Computed values

At the HSE06 level, Se substituting for P (Se(P)) in AlP [P42/mnm] (1 out of 32) shows a calculated widest gap near the Fermi level of 2.381 eV and a calculated gap between filled and empty levels of 0.000 eV. Measurements on undoped AlP (zinc blende, F-43m) find a band gap of 2.43 eV (298 K).